Simulation summary

| Compound | Space group | Theory | Valence spin splitting [meV] | Valence spin splitting coefficient α [eV Å] | Conduction spin splitting [meV] | Conduction spin splitting coefficient α [eV Å] |
|---|---|---|---|---|---|---|
| CsAg2CuS2 | C2/m | r²SCAN with spin–orbit coupling | 0.00 | 0.00 | 0.00 | 0.00 |
| CaFe2O4-type magnesium aluminate | - | r²SCAN with spin–orbit coupling | 0.00 | 0.00 | 0.00 | 0.00 |